Calculated properties

| Crystal | Symmetry | Case | Method | Remark | Result |
|---|---|---|---|---|---|
| bare amorphous HfO2 | - | surface Hf atom (bonded to 5 O, and to O of the adsorbate; 2.0 Å below the adsorbate-free surface's top heavy atom) beside intact adsorbed EtOH, coverage 0.84 per nm² | PBEsol ΔSCF on r2SCAN+rVV10 geometries | its lab check passed, but had no case like this; one small patch, and a learned potential made the glass; its calibration, in a metal, may not carry over; at best metastable, as a reacted form is lower; less sure for a transition metal in a compound | Hf 4f7/2 core-level binding energy (CLBE, from the surface's pre-adsorption vacuum level, aligned to one measured peak) 21.54 eV |
| SiH3SiHSiH2(a) → SiH3SiH(a) + SiH2(a), CoSi2(110), Co/Si termination | - | - | RPBE//rev-vdW-DF2 | the saddle has no imaginary mode on a rigid slab; the barrier may be too low, as DFT didn't follow the whole path | Ea from the adsorbed reactant 0.28 eV |
| (111) face of bare gold | - | ordered monolayer of the alcohol C8H18O (R-OH → RO* + ½ H2, R = octyl), 3.92 molecules/nm², 2 per cell | optB88-vdW on rev-vdW-DF2 geometries | not checked against measurements; without the herringbone reconstruction | energy change per molecule on reaction of the gas with the uncoated surface (negative if energy is released) 0.01 eV |
| rutile TiO2 | No. 136 | Co_Ti, charge +1, spin 1, about C1 symmetry, nucleus: Ti with 6 O at 1.82 to 2.17 Å, 2.17 Å from the atom with the most spin | PBEsol on HSE06 geometries | hardly checked against measurements for such a metal; this charge is never the stable one | ⁴⁷Ti isotropic hyperfine coupling constant 0.84 MHz; axial component of the ⁴⁷Ti hyperfine tensor, (A∥ − a_iso)/2 -0.12 MHz |
| ZrSiO4 | No. 141 | V_O–N_O pair, charge +2, spin 1/2, about Cs symmetry, nucleus: Zr with 6 O at 2.01 to 2.22 Å and 1 N at 2.28 Å, 2.28 Å from the atom with the most spin | DD-PBE0 on HSE06 geometries | the isotropic part lacks core polarization | ⁹¹Zr dipolar hyperfine term T (A∥ = a_iso + 2T) 0.73 MHz |
| zircon-type HfSiO4 | - | Si_Hf–Si_Hf pair, charge +2, spin 1, about C1 symmetry, nucleus: Si with 4 O at 1.60 to 1.70 Å, 1.7 Å from the atom with the most spin | HSE06 | the isotropic part lacks core polarization | ²⁹Si Fermi contact term 16.5 MHz; b(²⁹Si) (A∥ = a + 2b) -0.47 MHz |
| Ag diffusion in bulk hcp Ru | - | - | RPBE | the same calculation in r2SCAN missed its lab check | migration energy of the Ag–vacancy pair on Ru sites 2.17 eV |
| monoclinic ZrO2 | No. 14 | V_O–Ca_Zr pair, -1 charge state, spin-1/2, at the O site with 3 Zr neighbors at an average distance of 2.09 Å, near-C1 symmetry | PBEsol on HSE06 geometries | - | total spin population on the Ca atoms 0.11 electrons; total spin population on the O atoms 0.29 electrons; total spin population on the Zr atoms 0.60 electrons |